{"formula": "Th2ZrO6", "sg": "Immm", "xc": "r2SCAN meta-GGA", "bulk elastic modulus [GPa]": 213}
{"formula": "LiHCO3", "sg": "P21", "xc": "r²SCAN+rVV10", "bulk elastic modulus [GPa]": 38}
{"formula": "TiWCo6", "sg": "P4/mmm", "xc": "r2SCAN meta-GGA", "bulk elastic modulus [GPa]": 247}
{"formula": "Li2HgSnTe4", "sg": "I-42m", "xc": "r²SCAN+rVV10", "bulk elastic modulus [GPa]": 29}
{"formula": "La2O2(SO4)", "sg": "C2/c", "xc": "r2SCAN meta-GGA", "bulk elastic modulus [GPa]": 111}
{"formula": "CaInTe2", "sg": "P4/mmm", "xc": "r²SCAN+rVV10", "bulk elastic modulus [GPa]": 44}
{"formula": "Na2TlHf6N9", "sg": "P-31m", "xc": "DFT (PBEsol)", "bulk elastic modulus [GPa]": 139}
{"formula": "ZrSn3O8", "sg": "P2/m", "xc": "r2SCAN meta-GGA", "bulk elastic modulus [GPa]": 208}